Simulation summary

Task: estimate the harmonic transition-state theory on optB88-vdW//rev-vdW-DF2 result for the reaction Hf(CH2)(CH3)Cp2* → Hf(CH3)Cp2* + CH2* on Hf/N-terminated HfN(100) (remark: the same calculation in rev-vdW-DF2 missed its lab check on barriers).
Answer: log10 of the forward rate constant in s⁻¹ (200 °C) -0.2, log10 of the forward rate constant in s⁻¹ (300 °C) 1.9, log10 of the forward rate constant in s⁻¹ (400 °C) 3.3 and log10 of the backward rate constant in s⁻¹ (300 °C, per site at unit coverages) 5.9

Q: What does PBEsol at r2SCAN's lattice give for C replacing O paired with La replacing Hf in monoclinic HfO<sub>2</sub> (charge 0, at a 4-fold site of O, C1 symmetry, local vibrational mode: the highest of 2, mainly a stretch of O-C) (remark: its lab check passed, but had no case like this)?
A: The harmonic wavenumber is 1028 cm-1.

Q: What does r2SCAN meta-GGA give for Cl replacing O paired with Zn replacing Al in sapphire (Al<sub>2</sub>O<sub>3</sub>) (charge 0, atom: Zn with 5 O at 1.86 to 2.41 Å and 1 Cl at 2.35 Å, part of the defect)?
A: The Bader charge of Zn (ground state) is 1.33 e.

Task: estimate the harmonic transition-state theory on rev-vdW-DF2 result for the reaction CH<sub>3</sub>OH* → CH<sub>3</sub>* + OH* on Ru(0001) precovered with 0.6 cymene per nm² (1.59 nm² cell, cymene: p-cymene) (remark: this method missed its lab check on clean surfaces' barriers).
Answer: log10 of the forward rate constant in s⁻¹ (200 °C) -4.5, log10 of the forward rate constant in s⁻¹ (300 °C) -1.3, log10 of the forward rate constant in s⁻¹ (400 °C) 1.0, log10 of the backward rate constant in s⁻¹ (300 °C, per site at unit coverages) -9.4 and log10 of the reaction probability per collision from the gas (300 °C, if the layer doesn't block it) -12.0

Q: What does HSE06 on r2SCAN geometries give for an extra Ca atom in amorphous Zn2SiO4 (Fermi level at mid-gap) (remark: not checked against measurements; a learned potential made the glass)?
A: The most stable charge state is 2 e.

Task: estimate the r2SCAN meta-GGA result for an O atom (bonded to 3 In and 1 Ga; 2.91 Å from the defect) at interstitial H (charge -1; as H on metal; nearest metals Ga at 1.7 Å, In at 1.9 Å, In at 2.3 Å, Zn at 3.2 Å and Ga at 3.5 Å) in amorphous phase of In-Ga-Zn-O with 3:1:2 cation stoichiometry (remark: not checked against measurements; a learned potential made the glass; usually not the lowest form at this charge; without the cell's charged background, about 0.2 eV higher per unit of positive charge; with the core hole its sign may differ).
Answer: initial-state O 1s binding-energy shift (relative to its element's mean in the defect-free film) 0.40 eV and initial-state O 1s binding-energy shift (relative to the same atom without the defect) 0.00 eV

Q: What does HSE06 ΔSCF on r2SCAN+rVV10 geometries give for a surface Zn atom (bonded to 3 O, and to N of the adsorbate; 1.0 Å below the adsorbate-free surface's top heavy atom) beside intact adsorbed (3-dimethylaminopropyl)dimethylindium on amorphous InGaZnO<sub>4</sub> with 6.9 OH groups/nm² (areal coverage of 0.86 per square nanometer) (remark: its lab check passed, but had no case like this; one small patch, and a learned potential made the glass; the surface is metastable, as it has a lower form; partly dissociated, with a bond stretched by over 18%; its calibration, in a metal, may not carry over; a bond of the surface opens)?
A: The core-level Zn 2p3/2 binding energy (from the vacuum level of the adsorbate-free surface, calibrated to one measured line) is 1026.18 eV.

Q: What does HSE06 hybrid DFT give for V_O–S complex near the a-HfO<sub>2</sub>/a-In<sub>2</sub>O<sub>3</sub> interface (at a depth of 5.4 Å in amorphous HfO<sub>2</sub> from interface 1) (remark: one site in one model)?
A: The net spin moment (charge state +1) is 1 μB, the length of the S atom's shortest bond, to Hf (charge state +1) is 2.523 Å, the intrinsic atomic orbital (IAO) charge of the S atom (charge state +1) is -0.16 e and the largest Hirshfeld spin of one atom, on S (charge state +1) is 0.67 μB.

Task: estimate the LAK on r2SCAN+rVV10 geometries result for hexagonal WSe<sub>2</sub> (2H, P63/mmc) with 12.5% V occupancy of the W site (2.0×10²¹ V atoms/cm³) (ordered uncharged dopants in a bulk layered crystal, r2SCAN+rVV10-optimized lattice of the undoped material, spin-orbit effects ignored) (remark: not checked against measurements; the sampled k-points may miss some valleys).
Answer: Fermi level below the valence band edge (undoped host with as many holes in jellium) 0.478 eV

Q: What does ωB97M-V//r2SCAN+rVV10 give for the etch reaction ZrF4(s) + N2H4(g) → ZrF4(N2H4)(g) of bulk ZrF4 in C2/c (remark: only r2SCAN+rVV10 has a lab check's verdict)?
A: The overall reaction energy per atom removed is 1.54 eV.

Q: What does rev-vdW-DF2 give for the band of the Si-O stretch of O bonded to Hf and Si (mixed with the Si-O stretch of OH bonded to Si; one mode per cell) at the reacting site after the step O-Hf(OMe)3* → O-HfH(OMe)2* + H2C=O (earlier: Hf(OMe)4 monomer binds at O-H and loses OMe as MeOH) on SiO<sub>2</sub>(101) (α-cristobalite, 4.9 single silanols/nm²) (A<sub>cell</sub> = 1.6 nm²) (remark: such values missed their lab check in r2SCAN+rVV10; the product may have lower forms)?
A: The harmonic wavenumber is 979 cm-1.

Q: What does r2SCAN+rVV10//rev-vdW-DF2 give for the reaction COOH* → CO2* + H* on Al/Cu-terminated η2-CuAl(001) (axes b < c < a) (remark: the same calculation in rev-vdW-DF2 missed its lab check)?
A: The activation barrier from the adsorbed reactant is 1.08 eV.

Task: estimate the r2SCAN+rVV10 result for the polar Pca2₁ phase of ZrO<sub>2</sub> with 3.12 cat.% Be and compensating vacancies on 1.56% of O sites (polar-phase (111) in-plane lattice, ε<sub>∥</sub> = +2%, this phase in its lowest-energy epitaxial orientation, single quasirandom Zr<sub>31</sub>BeO<sub>63</sub> supercell).
Answer: mean Bader charge of Be 1.76 e, mean Bader charge of Zr 2.69 e and mean Bader charge of O -1.35 e

Task: estimate the r2SCAN meta-GGA result for dissolved Bi in Nb in Im-3m (remark: this method missed its lab check on differences between solutes).
Answer: equilibrium activation energy of diffusion by vacancies, from its most stable site 3.21 eV

Task: estimate the DD-RSH-CAM result for Ru in an interstitial position in sellaite (MgF<sub>2</sub>) (remark: a lower state may be missing; less sure for a partly filled d or f shell; the carriers may be the host's own; a charge may not be stable; the host's gap may be too wide; this method missed its lab check).
Answer: transition level above valence band (+4/+3) 3.49 eV and transition level below conduction band (+4/+3) 10.72 eV

Task: estimate the LAK on r2SCAN geometries result for an O atom (bonded to 4 Zn; 2.94 Å from the defect) at interstitial H (charge -1; as H on metal; nearest metals Zn at 1.7 Å, Zn at 1.9 Å, Zn at 2.5 Å, Zn at 2.8 Å and Zn at 3.1 Å) in amorphous In-Ga-Zn oxide (In:Ga:Zn = 2:1:3) (remark: such values missed their lab check; a learned potential made the glass; usually not the lowest form at this charge; includes a lasting rearrangement of the glass).
Answer: quadrupole coupling C_Q of ¹⁷O -1.57 MHz

Q: What does HSE06 hybrid DFT give for Be replacing Ga paired with the Ga vacancy in alpha-GaN (total magnetic moment 2 μB for q = -2 and 1 μB for q = -3) (remark: the pair isn't bound at some charges; such barriers missed their lab check, and real ones can be far lower)?
A: The Marcus capture barrier (electron capture at charge -2) is 0.09 eV and the Marcus capture barrier (hole capture at charge -3) is 1.04 eV.

Q: What does HSE06 on r2SCAN geometries give for an O atom (bonded to 3 In; to 4 In without the defect; 2.77 Å from the defect) at an O vacancy (charge +2; the missing O was bonded to 4 In; nearest metals In at 2.4 Å, In at 2.4 Å, In at 2.6 Å, In at 2.7 Å and In at 3.6 Å) in a-InZnO (In:Zn = 5:1) (remark: such values missed their lab check; a learned potential made the glass)?
A: The quadrupole coupling C_Q of ¹⁷O is -3.24 MHz.

Task: estimate the r2SCAN meta-GGA result for Mo<sub>2</sub>C in Pbcn (ζ-Fe<sub>2</sub>N-type, a shortest and b longest, slip plane (100), shear direction [001], other stresses zero).
Answer: strain energy (at 17.5% shear strain) 178.8 meV/atom, strain energy (at 19.2% shear strain) 207.0 meV/atom and strain energy (at 21% shear strain) 234.3 meV/atom

Q: What does rev-vdW-DF2 give for Al(CH3)Cl2 adsorbed on Al/Cu-terminated θ-CuAl2(101) (remark: this method missed its lab check)?
A: The adsorption energy (negative if bound) is -1.41 eV and the formation energy (against Al(s), CH4(g), HCl(g) and H2(g)) is -2.94 eV.

Task: estimate the ωB97X-D3(BJ) result for the transition state of the gas-phase protolysis Al(C2H5)3 + CH3C(O)OH → Al(CH3C(O)O)(C2H5)2 + C2H6 (singlet path).
Answer: magnitude of the imaginary frequency 852 cm-1 and total Hirshfeld charge on the first reactant's atoms -0.08 e

Task: estimate the harmonic transition-state theory on RPBE//rev-vdW-DF2 result for adsorbed SiH<sub>3</sub>N(CH<sub>3</sub>)<sub>2</sub> splitting into adsorbed N(CH<sub>3</sub>)<sub>2</sub> and adsorbed SiH<sub>3</sub> on the Si-terminated (10-12) facet of NbSi<sub>2</sub>, precovered with 3.9 CH<sub>3</sub>O nm⁻² (lateral cell area: 1.53 nm²) (remark: an adsorbed state may be short-lived; only an estimate, as no saddle converged; may be too fast, as any rise to the separated fragments isn't counted; further bonds break past the saddle).
Answer: log10 of the forward rate constant in s⁻¹ (200 °C) 9.8, log10 of the forward rate constant in s⁻¹ (300 °C) 10.3 and log10 of the forward rate constant in s⁻¹ (400 °C) 10.7

Task: estimate the r2SCAN+rVV10 result for the reaction Nb-O + HBr → Nb-Br + H-O of one molecule with one Nb-O bond in amorphous phase of Nb<sub>2</sub>O<sub>5</sub> (for one 3.39 Å Nb–O bond chosen for its low-energy transition state, attacked Nb coordinated by 5 O, leaving O by 2 Nb, Nb–O–Nb angles 113° and 134° to that bond) (remark: a learned potential made the glass; other bonds change too; the molecule falls apart with no barrier; the attacked bond doesn't fully break; counted from a lower form of the glass).
Answer: zero-point correction to the reaction energy (from the free gas and the empty glass) 0.15 eV

Q: What does transition-state theory with Eckart tunneling on ωB97M-V//ωB97X-D3(BJ) give for the gas-phase addition W((CH3)3CN)2(N(CH3)2)2 + SiH2Cl2 → W(SiH2ClNC(CH3)3)((CH3)3CN)(N(CH3)2)2Cl (remark: not checked against measurements; may be far slower at low pressure)?
A: The log10 of the reaction probability per collision (100 °C, high-pressure limit) is -11.5, the log10 of the reaction probability per collision (200 °C, high-pressure limit) is -10.6, the log10 of the reaction probability per collision (300 °C, high-pressure limit) is -10.0 and the log10 of the reaction probability per collision (400 °C, high-pressure limit) is -9.6.

Q: What does PBEsol on r2SCAN geometries give for the coherent (111) twin boundary in GaSb in F-43m (twinned by rotation, polarity preserved) (remark: not checked against measurements)?
A: The fault energy is 21.0 mJ/m².

Task: estimate the r2SCAN-D4//ωB97X-D3(BJ) result for gas-phase ligand exchange between Sc(C<sub>2</sub>H<sub>5</sub>)<sub>2</sub>Br and Zn(C<sub>2</sub>H<sub>5</sub>)<sub>2</sub> to form Sc(C<sub>2</sub>H<sub>5</sub>)<sub>3</sub> and Zn(C<sub>2</sub>H<sub>5</sub>)Br (remark: not checked against measurements).
Answer: reaction enthalpy at 298 K 68.5 kJ/mol

Task: estimate the DD-PBE0 on HSE06 geometries result for interstitial Mn in diamond-cubic Ge in Fd-3m (at the measured lattice, charge +2, spin 5/2, about Td symmetry).
Answer: net spin on all the Ge atoms 0.95 electrons and net spin on all the Mn atoms 4.05 electrons

Q: What does PBE0-D3(BJ)//ωB97X-D3(BJ) give for the gas-phase reaction MoCl<sub>5</sub> + CH<sub>3</sub>CH<sub>2</sub>OH → Mo(CH<sub>3</sub>CH<sub>2</sub>O)Cl<sub>4</sub> + HCl (remark: the same calculation in ωB97M-V missed its lab check on activation energies)?
A: The activation enthalpy at 298 K (from separated reactants, doublet path) is -9.7 kJ/mol.

Task: estimate the HISS result for Be replacing Si paired with Mg replacing Si in 4H-SiC (hh configuration (hexagonal Si site + hexagonal Si site), total magnetic moment 2 μB for q = 0 and 1 μB for q = -1, metastable configuration for q = -1) (remark: the spin is unsure; such values missed their lab check).
Answer: relaxation energy (charge 0, from the geometry of charge -1) 0.40 eV, Huang Rhys factor (charge 0, from the geometry of charge -1) 5.9, effective phonon energy (charge 0, along the 0/-1 configuration coordinate) 61 meV, relaxation energy (charge -1, from the geometry of charge 0) 0.44 eV, Huang Rhys factor (charge -1, from the geometry of charge 0) 6.1 and effective phonon energy (charge -1, along the 0/-1 configuration coordinate) 66 meV

Q: What does r2SCAN meta-GGA give for a Zn atom (bonded to 4 O; 3.89 Å from the defect) (the higher in coupling of 2 such) at an O vacancy with one H 4.2 Å away (charge -1; as H on metal; the missing O was bonded to 1 In and 3 Zn; the metals nearest to the vacant site are Ga at 1.5 Å, In at 1.8 Å, Zn at 2.5 Å, Zn at 2.6 Å and Zn at 3.3 Å) in amorphous phase of In-Ga-Zn-O with 1:1:4 cation stoichiometry (remark: such values missed their lab check; a learned potential made the glass; metals trap two of the electrons, and in HSE06 such forms are almost never as stable as charge +1)?
A: The quadrupole coupling C_Q of ⁶⁷Zn is -21.5 MHz and the field-gradient asymmetry η is 0.66.

Q: What does HSE06 ΔSCF on r2SCAN geometries give for an O atom (of a hydroxyl; neighbours Zn at 1.85 Å (which has 4 O), Zn at 1.95 Å (3 O); H at 0.988 Å; 0.99 Å from the defect) at interstitial H (charge -1; as a hydroxyl; nearest metals Zn at 2.3 Å, Ga at 2.4 Å, Ga at 2.5 Å, Zn at 2.6 Å and Ga at 3.3 Å) in a-GaZnO (Ga:Zn = 2:1) (remark: a learned potential made the glass; it may ionize in a larger cell; metals trap two of the electrons; without the cell's charged background, about 0.2 eV higher per unit of positive charge)?
A: The core-level O 1s binding-energy shift (relative to its element's mean in the defect-free film) is -0.20 eV.

Q: What does HSE06-D3//r2SCAN+rVV10 give for SiH<sub>2</sub>Cl<sub>2</sub> at the β-Si<sub>3</sub>N<sub>4</sub>(0001) surface with Cl and NH densities of 6.0 and 6.0 per nm² (molecular adsorption, coverage 0.67 nm⁻²) (remark: not checked against measurements)?
A: The adsorption energy (negative if bound) is -0.31 eV.